Calculated properties

Calculations on La3Sn4 (Cmcm) (r2SCAN structure, axes a < b < c) with r2SCAN + Boltzmann transport with a constant mean free path (remark: this method missed its lab check) yield an apparent carrier density from the size of the mean Hall coefficient at 295 K of 0.630 ×10²² cm⁻³ and a Hall mobility at 295 K per nm of mean free path of 2.57 cm²/(V s).

With r2SCAN+rVV10, we obtain for amorphous HfO2 with 6.7 OH per nm², after adsorbing 5.0 HCl per nm² (1.20 nm² cell) (remark: a rebuilt layer, which a real surface needn't reach; one patch of a glass that a learned potential made) a shift of the vacuum level from the unmodified surface (against the potential deep in the slab) of 1.44 eV.

Calculations on gaseous ReH (name: rhenium monohydride) with binary-encounter-Bethe (BEB) theory on Hartree-Fock orbitals with an ωB97M-V threshold (remark: not checked against measurements; Hartree-Fock's electronic state may differ from DFT's) yield a peak total electron-impact ionization cross section of 6.25 Å² and an electron energy at the peak of the ionization cross section of 57 eV.

Calculations on the gas-phase reaction InF3(NHMe2) → InF3 + HNMe2 with a collision-limit estimate on ωB97M(2)//PBE0-D3(BJ) (remark: not checked against measurements) yield a log10 of an upper bound on the high-pressure rate constant in s⁻¹ (200 °C) of 0.0, a log10 of an upper bound on the high-pressure rate constant in s⁻¹ (300 °C) of 3.1 and a log10 of an upper bound on the high-pressure rate constant in s⁻¹ (400 °C) of 5.3.

With HSE06 on r2SCAN geometries, we obtain for a Ga atom (neighbours O at 1.82, 1.82 and 1.88 Å; nearest metal In at 3.01 Å; 1.71 Å from the defect) with the most spin in its sphere at an O vacancy (charge +1; the missing O was bonded to 2 In and 2 Ga; nearest metals Ga at 1.7 Å, In at 2.0 Å, In at 2.4 Å, Ga at 2.5 Å and Ga at 3.4 Å) in amorphous In-Ga oxide (In:Ga = 1:2) (remark: a learned potential made the glass; this form is never the stable one in HSE06) a net s spin on the atom (in its PAW sphere) of 0.058 electrons, a net p spin on the atom (in its PAW sphere) of 0.096 electrons and a net d spin on the atom (in its PAW sphere) of 0.013 electrons.

Calculations on a C atom (in C2H6N; bonded to 3 H and N; one of 2 alike) of reacted Sn(NMe2)4 (split into C6H18N3Sn (on Ge) and C2H6N (on Si)) on Si0.5Ge0.5(100)-(2×1):H with one H per dimer atom (adsorbed at an areal density of 0.82/nm²) with r2SCAN+rVV10 (remark: one random arrangement of the alloy; other products may be lower) yield a shortest bond length C-H of 1.09 Å, a longest bond length C-H of 1.10 Å, a bond length C-N of 1.45 Å and a height above the adsorbate-free surface's top heavy atom of 2.3 Å.

With rev-vdW-DF2, we obtain for RuOF2* dissociation to RuF2* + O* at the (0001) surface of ruthenium (remark: this method puts whole depositions too far uphill) a reaction energy (each species adsorbed separately) of -0.57 eV.

With RPBE-D3//r2SCAN+rVV10, we obtain for B2H6-adsorbed hydroxylated bixbyite Y2O3 (111) surface, 3.1 bridging OH groups/nm² (adsorbed as the whole molecule, 0.52 per square nanometre) (remark: not checked against measurements; at best metastable, as a reacted form is lower in r2SCAN+rVV10) an adsorption energy (negative if bound) of -0.49 eV.

With HSE06, we obtain for a Si atom (bonded to 1 P at 2.30 Å and 3 Si at 2.36 to 2.41 Å; bonded to the added P; 2.1 Å into the Si from the interface) at a Si dangling bond (backed by three Si, a centre of the Pb family) with P in place of the Si (charge 0; 0.8 Å into the Si from the interface) in a stack of model structure 3 for the SiO2-on-Si(001) system (remark: one small model of the interface) an intrinsic-atomic-orbital (IAO) charge of Si (ground state) of 0.02 e.

Calculations on cyclo[C(CHCH3)CHCH(O)CHCHCH]* + O* → cyclo[C(CHCH2)CHCH(O)CHCHCH]* + OH* on Mo(111) with harmonic transition-state theory on optB88-vdW//rev-vdW-DF2 (remark: the same calculation in rev-vdW-DF2 missed its lab check on barriers) yield a log10 of the forward rate constant in s⁻¹ (200 °C, per site at unit coverages) of 4.2, a log10 of the forward rate constant in s⁻¹ (300 °C, per site at unit coverages) of 5.7, a log10 of the forward rate constant in s⁻¹ (400 °C, per site at unit coverages) of 6.8 and a log10 of the backward rate constant in s⁻¹ (300 °C, per site at unit coverages) of 7.5.

With HSE06, we obtain for wurtzite Al0.83Sc0.17N with In on 8.33% of the cation sites (stress-free, one quasi-random Al36Sc8In4N48 cell, single domain) (remark: the same calculation in r2SCAN+rVV10 missed its lab check) a piezoelectric constant d33 of 9.9 pm/V, a piezoelectric constant d31 of -3.9 pm/V, a piezoelectric constant d15 of -3.0 pm/V and a piezoelectric constant d33,f of a clamped film (along c) of 6.52 pm/V.

With ωB97M-V//ωB97X-D3(BJ), we obtain for Mo(CO)2(NO)⁺ → NO⁺ + Mo(CO)2 (gas phase) (remark: not checked against measurements; a ground state's spin is unsure) a dissociation energy at 0 K of 5.24 eV.